C18H12N6 (No. 2); r2SCAN+rVV10; hole effective mass at 5° from [110] 8.9 mₑ; hole effective mass at 19° from [011] 20 mₑ; hole effective mass at 27° from [101] 38 mₑ